Relaxed structures from a DFT study of the reaction Te-O + H2O → Te-OH + H-O of one molecule with one Te-O bond in amorphous TeO2

They can include metastable forms, forms that only their symmetry keeps from distorting, and reference structures, such as a clean host or a free molecule. Many lattices were held, and may come from another functional. Learned potentials proposed many of the starting structures, and made any amorphous part.

A cell of the film after the reaction (2 H, 69 O and 34 Te atoms), relaxed in r2SCAN+rVV10:
105
Lattice="11.8755 -0.2767 -0.0967 -0.278 11.3203 -0.3705 -0.0941 -0.3688 12.1484" pbc="T T T"
O 2.269 10.596 -0.116
O 10.432 5.563 0.011
O 4.9 6.703 0.108
O 1.745 7.107 0.068
Te 0.065 4.816 0.177
O 5.247 9.608 0.189
O 8.609 2.518 0.274
O 7.446 7.755 0.301
O 0.11 9.523 0.534
Te 10.407 1.583 0.634
O 7.33 4.91 0.604
O 0.386 1.001 0.7
O 3.4 1.816 0.834
O 9.275 9.899 0.808
O 6.253 0.855 1.191
Te 3.643 3.757 1.37
Te 1.7 9.08 1.453
Te 8.17 6.26 1.633
O 11.296 3.476 1.843
Te 5.924 10.61 1.846
Te 4.727 7.18 2.293
O 4.102 10.431 2.325
O 2.197 3.43 2.475
O 3.955 5.516 2.548
Te 10.029 9.855 2.495
O 4.912 3.078 2.626
O 6.553 6.604 2.577
O 0.338 8.228 2.683
O 1.524 10.573 2.739
Te 6.725 2.385 2.806
O 0.785 5.72 2.886
O 8.4 4.831 3.101
O 9.037 8.379 3.184
O 9.03 -0.092 3.432
Te 3.138 0.525 3.587
Te 0.451 3.931 3.569
O 6.277 0.796 3.732
O 2.527 7.648 3.998
O 9.196 2.471 4.105
Te 0.686 7.111 4.226
O 5.032 7.592 4.195
O 10.816 4.675 4.453
O 6.593 3.253 4.605
O 1.647 1.308 4.704
Te 8.997 4.237 4.787
Te 7.621 8.824 4.797
O 11.016 0.663 5.144
O 1.689 5.289 5.128
O 3.82 -0.197 5.197
Te 5.305 4.736 5.213
Te 9.161 0.711 5.275
O 9.066 9.935 5.46
Te 3.663 8.035 5.564
O 7.959 7.269 5.67
O 3.931 3.6 5.832
O 1.066 10.29 5.891
O 6.359 9.881 6.229
Te 0.955 1.034 6.429
O 0.845 3.136 6.44
O 4.094 6.372 6.369
O 1.892 7.832 6.497
Te 4.56 0.992 6.722
Te 2.028 4.531 6.818
O 6.362 4.741 6.755
O 9.454 2.31 6.892
O 2.825 1.492 7.253
O 11.427 7.922 7.304
O 4.076 10.771 7.439
O 0.348 5.425 7.513
Te 1.084 9.319 7.534
H 4.99 6.367 7.846
Te 5.52 9.413 7.848
Te 9.826 9.192 7.886
O 11.311 10.368 7.919
Te 7.378 5.931 8.23
O 7.269 8.359 8.241
O 5.505 1.964 8.403
Te 10.216 2.357 8.578
O 5.54 6.389 8.68
O 10.022 4.231 8.779
O 9.047 -0.446 8.852
Te 11.462 5.755 9.008
O 7.085 4.321 9.225
H 7.413 8.561 9.196
O 6.089 10.628 9.156
Te 5.2 3.378 9.545
O 1.269 7.194 9.46
O 8.65 2.039 9.637
O 10.18 8.596 9.703
O 8.149 6.593 10.039
O 0.472 4.81 10.302
Te 8.139 -0.062 10.455
O 3.638 7.996 10.501
O 1.945 0.591 10.577
O 3.8 2.418 10.565
Te 2.57 6.429 10.638
O 7.808 9.29 10.675
O 6.347 2.783 11.016
Te 8.136 3.57 11.188
Te 9.033 7.916 11.227
Te 0.466 10.602 11.229
O 10.01 0.085 11.251
Te 3.686 0.631 11.316
Te 5.566 7.757 11.255
O 11.029 2.53 11.51

A cell of the film after the gas was taken out (68 O and 34 Te atoms), relaxed in r2SCAN+rVV10:
102
Lattice="11.8755 -0.2767 -0.0967 -0.278 11.3203 -0.3705 -0.0941 -0.3688 12.1484" pbc="T T T"
O 2.411 10.8 -0.275
O 10.518 5.624 -0.013
O 1.864 7.158 0.026
Te 0.099 4.803 0.143
O 8.56 2.508 0.24
O 5.095 6.679 0.173
O 7.738 7.574 0.184
O 5.544 9.492 0.296
O 0.263 9.638 0.379
O 0.383 1.081 0.579
Te 10.364 1.572 0.562
O 7.387 4.88 0.742
O 3.464 1.919 0.829
O 9.398 10.046 0.982
O 6.397 0.853 1.261
Te 3.747 3.831 1.423
Te 1.761 9.111 1.387
Te 8.262 6.299 1.64
O 11.325 3.465 1.809
Te 6.059 10.648 1.943
Te 4.803 7.242 2.262
O 4.204 10.455 2.306
O 2.258 3.515 2.486
O 0.387 8.257 2.51
O 4.162 5.536 2.641
O 6.685 6.87 2.567
O 4.929 3.058 2.706
Te 10.124 9.962 2.658
O 1.611 10.595 2.707
O 0.777 5.748 2.796
Te 6.757 2.465 2.984
O 8.311 4.842 3.254
O 9.17 8.428 3.317
Te 0.498 3.963 3.519
Te 3.233 0.533 3.586
O 9.097 -0.072 3.692
O 6.319 0.838 3.843
O 2.516 7.698 3.871
Te 0.68 7.149 4.129
O 5.06 7.752 4.17
O 9.168 2.499 4.288
O 10.829 4.725 4.404
O 1.743 1.334 4.7
O 6.556 3.291 4.778
Te 9.047 4.361 4.891
Te 7.761 8.697 4.904
O 1.637 5.381 5.044
O 3.922 -0.191 5.206
O 11.119 0.781 5.246
Te 5.363 4.91 5.322
Te 9.279 0.89 5.459
Te 3.6 8.12 5.457
O 8.079 7.042 5.622
O 3.926 3.781 5.788
O 9.19 9.698 5.756
O 1.079 10.379 5.811
O 3.963 6.434 6.215
O 1.752 7.89 6.33
O 1.027 3.202 6.374
Te 1.092 1.139 6.451
O 6.536 9.465 6.545
Te 2.116 4.683 6.745
Te 4.708 0.953 6.75
O 9.564 2.451 6.931
O 6.238 4.841 6.997
O 11.222 7.93 7.087
O 2.992 1.523 7.239
Te 0.881 9.337 7.388
O 0.328 5.415 7.471
O 4.225 10.751 7.466
O 11.09 10.369 7.638
Te 9.658 9.139 7.788
Te 5.333 9.099 7.93
Te 7.612 5.972 8.158
O 6.332 7.302 8.39
O 5.556 1.951 8.491
Te 10.218 2.427 8.691
O 8.905 -0.452 8.77
O 10.065 4.305 8.853
Te 11.576 5.758 9.015
O 1.478 7.121 9.363
O 6.055 10.048 9.356
Te 5.159 3.459 9.499
O 6.921 4.802 9.478
O 8.579 2.18 9.593
O 10.456 8.808 9.679
O 8.692 6.748 9.795
O 0.554 4.774 10.279
Te 8.068 -0.231 10.432
O 1.998 0.805 10.497
O 3.864 7.947 10.479
O 3.78 2.63 10.588
Te 2.735 6.432 10.626
O 8.003 9.268 10.744
O 6.306 2.911 10.994
Te 9.399 7.977 11.068
Te 0.578 10.732 11.101
O 9.934 0.12 11.164
Te 8.107 3.609 11.225
Te 3.72 0.768 11.289
Te 5.84 7.691 11.293
O 10.957 2.577 11.463

A cell of the film with the gas or its products, at a minimum along the reaction's path (2 H, 69 O and 34 Te atoms), relaxed in r2SCAN+rVV10:
105
Lattice="11.6874 0.4127 0.1072 0.4073 12.16 -0.1858 0.1017 -0.1891 11.2822" pbc="T T T"
O 10.32 12.303 0.037
O 6.37 4.433 0.067
Te 9.313 10.382 0.144
Te 2.312 3.026 0.248
O 1.47 7.09 0.191
O 7.771 11.491 0.325
Te 3.819 7.129 0.377
O 4.917 0.183 0.649
O 10.638 7.751 0.667
O 8.169 8.772 0.67
O 0.513 2.609 0.811
O 8.411 6.011 0.751
O 8.864 3.244 0.933
O 5.455 7.676 1.185
O 3.752 5.499 1.493
Te 7.496 4.361 1.621
Te 9.18 7.383 1.812
O 3.066 8.211 1.806
Te 5.417 10.799 1.922
O 6.592 2.499 1.975
Te 1.168 8.136 2.073
O 9.721 10.487 2.101
Te 8.796 1.598 2.32
O 2.15 3.698 2.32
O 10.445 5.844 2.546
O 3.628 11.255 2.466
O 10.711 1.463 2.567
O 1.583 1.049 2.684
Te 0.364 2.465 2.813
O 1.276 6.438 2.83
Te 4.991 1.967 2.931
O 6.2 12.095 3.014
Te 6.045 7.633 3.236
Te 3.232 5.142 3.291
O 4.74 3.921 3.442
O 8.771 3.075 3.511
O 5.383 9.383 3.486
O 4.571 6.673 3.864
O 1.657 9.086 3.873
Te 2.795 12.058 4.042
Te 9.761 10.774 4.055
O 8.598 0.344 4.151
O 10.931 8.097 4.249
O 8.191 9.671 4.204
Te 10.887 6.208 4.369
O 3.472 1.371 4.489
O 6.067 2.114 4.532
O 8.98 6.134 4.643
O 0.469 1.91 5.2
O 6.598 7.722 5.21
Te 8.124 4.362 5.29
O 4.184 11.248 5.39
Te 0.851 8.709 5.539
O 1.763 7.021 5.707
O 9.902 4.04 5.802
Te 6.774 0.979 5.925
Te 10.492 1.973 6.086
Te 7.818 8.978 6.061
Te 4.342 9.571 6.209
O 9.31 10.805 6.183
O 7.857 2.461 6.347
O 3.357 5.014 6.306
Te 4.177 3.089 6.398
O 2.258 9.652 6.417
O 6.415 10.177 6.424
O 11.59 12.231 6.505
O 7.817 5.487 6.937
O 5.291 1.434 7.032
O 10.891 7.171 6.992
O 5.69 4.002 7.068
Te 2.089 5.95 7.332
Te 6.008 6.046 7.355
Te 10.44 11.388 7.777
O 10.806 2.708 7.86
O 3.196 2.828 8.001
O 6.827 7.821 7.959
O 4.232 10.097 8.039
O 3.213 7.105 8.189
O 8.869 0.627 8.299
Te 10.284 5.958 8.261
Te 2.923 0.882 8.712
H 5.505 9.758 9.028
O 8.251 3.593 9.108
O 11.942 12.406 9.11
O 6.186 5.494 9.156
Te 2.478 9.587 9.321
O 9.15 6.976 9.361
O 8.417 9.547 9.435
O 11.781 6.556 9.475
Te 9.897 2.59 9.588
Te 6.422 3.415 9.619
O 4.473 1.158 9.707
Te 7.513 7.955 9.827
O 2.852 11.399 9.812
O 1.772 1.77 9.94
O 10.701 4.21 9.993
O 5.843 9.585 9.958
Te 6.545 12.139 10.222
H 4.963 9.306 10.395
O 7 1.667 10.551
O 1.999 4.433 10.643
O 3.585 8.935 10.679
O 0.923 9.872 10.703
Te 0.607 11.767 10.84
Te 11.955 5.915 11.271

A cell of the film after the reaction (2 H, 69 O and 34 Te atoms), relaxed in r2SCAN+rVV10:
105
Lattice="11.6874 0.4127 0.1072 0.4073 12.16 -0.1858 0.1017 -0.1891 11.2822" pbc="T T T"
O 1.499 7.071 0.101
O 5.421 12.136 0.095
O 10.434 12.154 0.074
Te 9.557 10.281 0.216
Te 2.172 2.976 0.332
Te 3.913 7.097 0.297
O 7.941 11.387 0.302
O 8.529 5.947 0.642
O 8.255 8.715 0.574
O 0.369 2.581 0.841
O 10.694 7.756 0.764
O 8.958 3.167 0.99
O 5.533 7.603 1.147
O 3.784 5.489 1.437
Te 7.586 4.336 1.553
O 3.124 8.248 1.656
Te 9.169 7.335 1.791
Te 1.218 8.139 1.909
Te 5.356 10.729 1.866
O 6.627 2.503 1.994
O 9.792 10.386 2.11
O 2.05 3.768 2.249
Te 8.736 1.528 2.403
O 3.574 11.262 2.372
O 10.674 1.328 2.636
O 10.369 5.815 2.607
O 1.545 1.087 2.675
O 1.34 6.462 2.725
Te 4.969 1.988 2.878
Te 0.201 2.385 2.869
O 6.164 12.076 2.859
Te 3.163 5.165 3.211
Te 6.032 7.603 3.232
O 4.671 3.892 3.398
O 5.366 9.368 3.433
O 8.804 2.969 3.61
O 4.525 6.685 3.821
O 1.67 9.11 3.777
Te 2.785 12.046 3.985
O 8.534 0.27 4.178
O 8.182 9.623 4.22
Te 9.735 10.724 4.167
O 10.922 8.036 4.276
O 3.48 1.354 4.393
Te 10.841 6.161 4.437
O 6.016 2.08 4.506
O 8.952 6.098 4.781
O 0.321 1.849 5.117
O 6.543 7.714 5.208
O 4.197 11.243 5.302
Te 8.054 4.35 5.431
Te 0.87 8.73 5.428
O 1.764 7.038 5.636
Te 6.622 0.952 5.945
O 9.811 3.978 5.979
Te 7.739 8.924 6.113
Te 10.417 1.913 6.165
Te 4.338 9.592 6.193
O 9.332 10.816 6.19
O 3.242 5.016 6.297
O 2.257 9.678 6.344
Te 4.046 3.116 6.391
O 6.389 10.21 6.375
O 7.714 2.393 6.456
O 11.656 12.2 6.498
O 11.011 6.883 6.901
O 5.129 1.424 7.03
O 5.56 4.014 7.032
O 7.705 5.445 7.047
Te 2.027 6.04 7.311
Te 5.848 6.035 7.439
Te 10.56 11.312 7.792
O 10.982 2.631 7.881
O 6.731 7.945 7.903
O 3.056 2.849 8.001
O 4.2 10.194 8.003
O 3.196 7.227 8.081
Te 10.202 5.986 8.317
O 9.046 0.572 8.389
Te 2.712 0.951 8.7
O 9.286 7.467 9.016
O 12.071 12.171 9.115
O 8.483 3.441 9.152
O 5.958 5.601 9.208
Te 2.625 9.606 9.218
O 8.323 9.762 9.357
O 11.728 6.56 9.493
Te 10.146 2.531 9.648
Te 6.673 3.014 9.643
Te 7.498 8.07 9.749
O 4.247 1.291 9.779
O 2.898 11.425 9.839
O 1.544 1.782 9.924
O 10.87 4.198 9.999
Te 6.877 11.484 10.074
O 6.115 9.6 10.319
H 5.1 9.406 10.35
O 7.152 1.423 10.47
O 3.796 8.911 10.484
H 4.359 0.652 10.58
O 1.975 4.388 10.668
O 1.099 9.793 10.859
Te 0.737 11.652 10.876
Te 0.294 5.454 11.155
O 6.62 4.085 11.256

A cell of the film with the gas or its products, at a minimum along the reaction's path (2 H, 69 O and 34 Te atoms), relaxed in r2SCAN+rVV10:
105
Lattice="11.6874 0.4127 0.1072 0.4073 12.16 -0.1858 0.1017 -0.1891 11.2822" pbc="T T T"
O 1.473 7.15 0.106
Te 9.266 10.429 0.064
O 10.382 12.229 0.053
Te 2.328 3.029 0.193
Te 3.886 7.243 0.323
O 7.727 11.505 0.334
O 8.151 8.689 0.446
O 8.416 5.97 0.568
O 10.655 7.748 0.606
O 4.845 0.213 0.686
O 0.533 2.61 0.759
O 8.885 3.178 0.809
O 5.508 7.703 1.183
O 3.772 5.558 1.432
Te 7.526 4.301 1.488
Te 9.15 7.344 1.663
O 3.062 8.251 1.766
O 6.611 2.443 1.901
O 9.68 10.337 1.949
Te 5.371 10.784 1.926
Te 1.16 8.139 2
Te 8.826 1.542 2.238
O 2.181 3.705 2.255
O 10.389 5.804 2.392
O 10.753 1.422 2.501
O 3.589 11.204 2.494
O 1.614 1.05 2.628
O 1.226 6.405 2.692
Te 0.367 2.446 2.756
Te 4.999 1.964 2.863
O 6.154 12.09 3.015
Te 3.27 5.146 3.202
Te 6.081 7.628 3.215
O 4.782 3.94 3.34
O 8.815 3.03 3.401
O 5.399 9.374 3.485
O 4.607 6.674 3.842
O 1.652 8.986 3.868
O 8.621 0.297 4.018
Te 9.78 10.731 3.985
Te 2.754 12.086 4.028
O 8.197 9.681 4.139
Te 10.879 6.124 4.207
O 10.87 8.008 4.213
O 3.465 1.367 4.471
O 6.061 2.129 4.467
O 8.983 5.997 4.518
O 0.485 1.87 5.092
Te 8.157 4.263 5.218
O 6.675 7.703 5.175
O 4.102 11.247 5.449
Te 0.876 8.544 5.522
O 1.664 6.784 5.568
O 9.944 3.911 5.72
Te 6.709 0.923 5.824
Te 10.531 1.91 6.038
Te 7.838 8.97 6.032
O 9.465 10.868 6.039
Te 4.352 9.553 6.181
O 7.87 2.33 6.282
Te 4.164 3.128 6.357
O 2.286 9.432 6.436
O 6.438 10.167 6.371
O 11.798 12.205 6.486
O 3.432 5.074 6.571
O 7.934 5.356 6.839
O 5.228 1.388 6.921
O 10.971 6.847 7.021
O 5.726 3.906 7.054
Te 1.704 5.626 7.167
Te 6.116 5.996 7.272
Te 10.614 11.333 7.689
O 10.913 2.66 7.793
O 7.069 7.704 7.788
O 3.159 2.771 7.933
O 4.314 9.961 8.055
O 9.077 0.583 8.269
O 2.291 6.946 8.274
Te 10.108 5.932 8.404
H 3.637 7.043 8.431
H 4.8 8.198 8.493
O 4.662 7.237 8.634
Te 2.926 0.874 8.668
O 8.355 3.396 9.025
O 6.498 5.366 9.039
O 12.081 12.154 9.111
O 9.263 7.401 9.345
O 7.908 9.719 9.381
Te 10.016 2.485 9.528
Te 6.501 3.334 9.468
O 11.688 6.473 9.467
Te 2.674 9.625 9.452
O 4.487 1.195 9.653
Te 7.467 7.971 9.768
O 1.763 1.766 9.88
O 10.747 4.146 9.919
O 2.997 11.444 9.879
Te 6.403 12.068 10.211
O 7.009 1.492 10.402
O 2.03 4.44 10.584
O 3.935 9.039 10.701
O 1.136 9.879 10.944
Te 0.679 11.73 10.873
O 6.493 4.109 11.234
Te 0.328 5.509 11.159

A cell of the film with the gas or its products, at a minimum along the reaction's path (2 H, 69 O and 34 Te atoms), relaxed in r2SCAN+rVV10:
105
Lattice="11.6874 0.4127 0.1072 0.4073 12.16 -0.1858 0.1017 -0.1891 11.2822" pbc="T T T"
O 6.493 4.354 0.021
O 10.442 12.159 -0.006
O 1.425 7.101 0.085
Te 9.22 10.451 0.118
Te 2.292 3.046 0.161
Te 3.862 7.197 0.275
O 7.749 11.614 0.416
O 8.503 5.974 0.639
O 10.631 7.795 0.649
O 8.133 8.68 0.625
O 4.834 0.266 0.69
O 0.514 2.556 0.727
O 8.941 3.153 0.851
O 5.485 7.682 1.128
O 3.745 5.543 1.421
Te 7.608 4.275 1.585
O 3.04 8.329 1.624
Te 9.204 7.328 1.776
O 6.625 2.473 1.928
Te 1.145 8.151 1.882
Te 5.384 10.826 1.918
O 9.691 10.417 1.998
O 2.127 3.722 2.207
Te 8.85 1.518 2.283
O 10.502 5.808 2.434
O 10.771 1.362 2.511
O 3.602 11.243 2.484
O 1.631 1.07 2.616
Te 0.345 2.431 2.726
O 1.291 6.473 2.716
Te 5.009 2.009 2.895
O 6.172 12.104 3.027
Te 3.212 5.159 3.187
Te 6.033 7.595 3.184
O 4.758 3.967 3.342
O 8.83 3.001 3.432
O 5.405 9.37 3.429
O 4.497 6.724 3.788
O 1.664 9.095 3.785
Te 9.78 10.721 4.028
Te 2.753 12.116 4.013
O 8.616 0.284 4.099
O 8.237 9.555 4.098
Te 10.985 6.182 4.24
O 10.918 8.062 4.186
O 3.439 1.419 4.486
O 6.069 2.177 4.5
O 9.066 6.083 4.506
O 0.421 1.859 5.066
O 6.609 7.672 5.12
Te 8.191 4.493 5.344
Te 0.873 8.696 5.427
O 4.15 11.27 5.368
O 1.597 6.904 5.549
O 9.964 3.989 5.8
Te 6.721 1.01 5.889
Te 7.82 8.947 5.942
Te 10.469 1.959 6.031
Te 4.358 9.529 5.992
O 9.316 10.697 6.054
O 6.413 10.153 6.232
Te 4.111 3.148 6.343
O 7.827 2.416 6.403
O 3.304 5.092 6.429
O 2.312 9.541 6.353
O 11.631 12.119 6.376
O 7.978 5.612 6.849
O 5.194 1.468 6.942
O 10.799 6.907 6.946
O 5.638 3.997 7.121
Te 1.663 5.76 7.143
Te 5.783 5.938 7.556
Te 10.595 11.284 7.722
O 10.964 2.592 7.792
O 3.085 2.794 7.891
O 4.41 9.823 7.907
O 2.394 7.06 8.194
O 6.451 8.002 8.164
H 5.742 8.703 8.216
O 9.053 0.511 8.323
Te 9.938 6.013 8.321
Te 2.979 0.873 8.648
H 3.621 6.326 8.708
O 6.871 5.381 9.034
O 4.473 5.863 8.984
O 12.126 12.043 9.017
O 8.48 3.359 9.095
O 9.038 7.554 9.092
Te 2.824 9.543 9.234
O 11.562 6.577 9.432
O 4.519 1.26 9.65
Te 10.146 2.477 9.568
Te 6.632 3.377 9.559
O 7.663 9.704 9.732
O 3.133 11.357 9.752
O 1.779 1.696 9.868
O 10.89 4.12 9.913
Te 7.381 7.909 10.061
Te 6.43 12.135 10.246
O 4.096 8.884 10.431
O 7.041 1.557 10.485
O 1.936 4.434 10.531
Te 0.74 11.596 10.797
O 1.198 9.774 10.869
Te 11.921 5.898 11.173

A cell of the film after the gas was taken out (68 O and 34 Te atoms), relaxed in r2SCAN+rVV10:
102
Lattice="11.6874 0.4127 0.1072 0.4073 12.16 -0.1858 0.1017 -0.1891 11.2822" pbc="T T T"
O 1.48 7.108 0.093
Te 9.285 10.417 0.086
O 10.414 12.167 0.088
Te 2.291 3.016 0.177
Te 3.937 7.191 0.295
O 7.747 11.515 0.318
O 8.144 8.668 0.455
O 5.264 12.318 0.471
O 8.443 5.947 0.609
O 10.643 7.752 0.603
O 0.503 2.573 0.755
O 8.892 3.178 0.862
O 5.543 7.623 1.185
O 3.765 5.535 1.418
Te 7.524 4.305 1.518
Te 9.146 7.359 1.682
O 3.098 8.293 1.657
O 6.614 2.449 1.917
Te 1.202 8.144 1.946
Te 5.398 10.755 1.912
O 9.647 10.306 1.976
O 2.145 3.702 2.222
Te 8.82 1.537 2.29
O 3.605 11.191 2.446
O 10.736 1.41 2.545
O 10.424 5.851 2.466
O 1.605 1.032 2.63
O 1.319 6.454 2.724
Te 0.366 2.431 2.754
Te 4.994 1.951 2.865
O 6.175 12.061 2.998
Te 3.231 5.14 3.194
Te 6.071 7.594 3.242
O 4.743 3.904 3.35
O 8.801 3.018 3.47
O 5.384 9.339 3.477
O 4.575 6.654 3.836
O 1.701 9.061 3.828
Te 9.753 10.685 4.035
Te 2.781 12.032 4.002
O 8.604 0.261 4.063
O 10.906 8.056 4.224
O 8.188 9.584 4.17
Te 10.86 6.176 4.297
O 3.475 1.331 4.435
O 6.061 2.099 4.475
O 8.96 6.046 4.582
O 0.462 1.875 5.143
O 6.603 7.68 5.212
Te 8.123 4.286 5.258
O 4.164 11.215 5.359
Te 0.899 8.678 5.484
O 1.761 6.966 5.674
Te 6.735 0.914 5.844
O 9.889 3.969 5.817
Te 10.512 1.919 6.07
Te 7.801 8.941 6.065
O 9.394 10.773 6.061
Te 4.377 9.552 6.187
O 7.842 2.362 6.316
Te 4.147 3.03 6.331
O 3.289 4.928 6.257
O 6.423 10.183 6.34
O 2.288 9.572 6.438
O 11.695 12.187 6.476
O 7.793 5.435 6.879
O 10.868 7.016 6.934
O 5.256 1.355 6.956
O 5.667 3.924 7
Te 2.109 5.934 7.318
Te 5.974 5.984 7.283
Te 10.572 11.32 7.747
O 10.883 2.643 7.839
O 3.183 2.764 7.947
O 6.75 7.758 7.86
O 4.319 10.127 8.018
O 3.325 7.053 8.105
O 9 0.542 8.297
Te 10.156 6.002 8.297
Te 2.929 0.843 8.678
O 8.311 3.485 9.075
O 6.219 5.415 9.078
O 12.037 12.122 9.092
O 9.144 7.354 9.232
Te 2.86 9.535 9.325
O 11.696 6.562 9.443
O 7.839 9.698 9.376
Te 6.461 3.315 9.515
Te 9.982 2.54 9.573
O 4.485 1.17 9.67
Te 7.379 7.964 9.774
O 2.978 11.377 9.846
O 1.749 1.722 9.878
O 10.741 4.176 9.955
Te 6.436 12.052 10.198
O 6.994 1.523 10.426
O 1.975 4.416 10.554
O 4.144 8.955 10.556
Te 0.725 11.609 10.848
O 1.134 9.774 10.899
Te 11.969 5.924 11.235
O 6.489 4.128 11.255
